Simulation summary

1. B2 YRh (#221): PET-OMat-S (machine-learned potential) B_0 107 GPa
2. N5 Nb4 Ti1 (#139): MACE-MPA-0 (machine-learned potential) B_0 283 GPa
3. S3 Se1 Zn4 (#156): PET-OMAD-S+D3(BJ) (machine-learned potential) B_0 78 GPa
4. C1 Cd2 Co6 N1 (#123): SevenNet-0 (machine-learned potential) B_0 170 GPa
5. Cd3 Se1 Te2 (#119): LDA B_0 50 GPa
6. Al7 Sn1 (#123): PET-OMAD-S (machine-learned potential) B_0 71 GPa
7. O3 W1 (#129): PBE B_0 140 GPa [expt.: O3 W1 (P21/c): bulk modulus 27 GPa]
8. Mg1 N2 Sn1 (#156): PET-OMat-S (machine-learned potential) B_0 111 GPa